DFT results

At the r2SCAN meta-GGA level, Sr2InTiS5 (Cmc21) shows an In-site Vzz of 12.6 ×10²¹ V/m², an In quadrupolar asymmetry parameter ηQ of 0.73, a magnitude of e²qQ/h at the In site of 235 MHz, a highest-frequency In NQR line of 37.4 MHz, a Ti-site Vzz of 6.57 ×10²¹ V/m² and a Ti quadrupolar asymmetry parameter ηQ of 0.06.